First-principles data

RPBE predicts that Ni at the Σ7 (321)[-111] symmetric tilt grain boundary in bcc W (1.06 solute atoms per nm²) (remark: the same calculation in r2SCAN missed its lab check) has a minimum segregation energy over all sites, relative to the most stable bulk W site (negative if bound) of -1.23 eV.